DFT results

Crystal; System; Theory; Remark; Core-level Cl 2p3/2 binding energy (from the Fermi level, calibrated to one measured line) [eV]
clean (0001) surface of cobalt; "Cl atom (bonded to B, and to Co of the surface; one of 3 alike) of intact adsorbed BCl3, surface concentration Γ = 1.19 nm⁻²"; r²SCAN ΔSCF on r²SCAN+rVV10 geometries; "its lab check passed, but had no case like this; at best metastable, as a reacted form is lower"; 199.00